Calculated properties

Ru5PdGa6 [Immm], (001) surface, 19.1 Å film by r2SCAN+rVV10+SOC -> vacuum work function 4.85 eV
Sc$_2$Zn$_2$Sn intermetallic, (100) thin film, about 10 Å thick (on the ordered crystal's own axes), with Y for the outermost Sc by v2-sregTM -> vacuum work function 3.35 eV
rutile IrO$_2$, (101) face, 7.7 Å film by DFT-LDA -> vacuum work function 5.61 eV
platinum palladium fluoride (PtPdF$_5$) [C2/c, monoclinic], neutral Cu interstitial defect, 28-atom cell by DFT (PBEsol) -> DOS near E$_F$ (about ±0.4 eV) 0.449 states/eV per atom, spin polarization near E$_F$ 16.47 %, net magnetic moment of the simulation cell (spin only) 1.004 Bohr magnetons, largest local spin magnetic moment μ$_{spin}$ 1.104 Bohr magnetons
In7GaPAs7 [P1], neutral In vacancy (site 3 of 7), 32-atom cell by DFT (r2SCAN) -> average outward movement of the atoms coordinating the defect site -0.133 angstrom, max. displacement of host atoms 0.462 angstrom
In$_5$AlP$_2$As$_4$ [P1, triclinic], substitutional Cd impurity at the In site (site 1 of 5), 1 in 15 by hybrid DFT (HSE06) -> theoretical energy gap between occupied and unoccupied states 0.000 eV
Ru2CuAl3, (010) film, about 12 Å thick ({110} on the underlying cubic axes), with W for the outermost Ru by hybrid DFT (HSE06) -> vacuum work function 4.72 eV
hafnium ruthenium platinum silicide (HfRuPtSi$_2$) [I-4m2, tetragonal] by DFT (r2SCAN) -> DOS near E$_F$ (about ±0.4 eV) 0.344 states/eV per atom
MgP$_2$H$_{10}$O$_{10}$ [P-1, triclinic], substitutional Te impurity at the P site, 1 in 4 by PET-OMat-S+D3(BJ) (machine-learned potential) -> substitution energy 5.04 eV
Mg$_2$NbPd$_3$ intermetallic [P4/mmm, tetragonal] by DFT (r2SCAN) -> heat of formation -0.56 eV/atom
magnesium copper phosphide (MgCuP) [P6$_3$mc, hexagonal] by DFT (PBEsol) -> hole conductivity effective mass (directional harmonic mean) 0.195 m0, G$_H$ 43.90 GPa, isotropic Young's modulus in the Voigt–Reuss–Hill (VRH) scheme 114.4 GPa, elastic tensor component C$_{11}$ 178.6 GPa, elastic tensor component C$_{12}$ 102.3 GPa
FeCoPd$_2$Mn$_2$Ni$_2$ [P2/m, monoclinic] by PET-OMat-S (machine-learned potential) -> G$_H$ 58.22 GPa, isotropic Young's modulus in the Voigt–Reuss–Hill (VRH) scheme 134.4 GPa, maximum zone-centre phonon frequency ω$_{max}$ of the modelled cell 286.1 cm⁻¹, formation energy referenced to the R-3m phases of CoPdMnNi and FePdMnNi -4.733 meV per atom, Poisson's ratio (Hill) 0.154, longitudinal sound speed in the polycrystalline material 3.950 km s⁻¹
lead titanium niobium oxide (Pb$_2$TiNbO$_6$) [P4/mmm, tetragonal], substitutional Sn impurity at the Pb site, 1 in 8 by DFT-LDA (remark: doubtful: it includes the strain energy of another functional's geometry) -> substitution energy 0.35 eV
RaPbTeO$_6$ [P312, trigonal] by DFT (PBEsol) -> electron band mass 0.39 m0
Sr3RhC3P2N [Pm] by CAM-B3LYP -> theoretical E$_g$ 2.72 eV
9R-BaRuO$_3$ [R-3m, rhombohedral] by HISS -> DOS near E$_F$ (about ±0.4 eV) 0.263 states/eV per atom